{"formula": "MnFePtNi", "sg": "Pmmm", "xc": "DFT (LDA)", "net magnetic moment μ [μB per atom]": 1.7}
{"formula": "MnFe2CoB2", "sg": "Cm", "xc": "DFT (r2SCAN)", "net magnetic moment μ [μB per atom]": 1.5}
{"formula": "VNbO4", "sg": "Cmmm", "case": "ferromagnetic", "xc": "DFT (r2SCAN)", "net magnetic moment μ [μB per atom]": 0.3}
{"formula": "Os2FeSn", "sg": "Fm-3m", "xc": "DFT (LDA)", "net magnetic moment μ [μB per atom]": 0.8}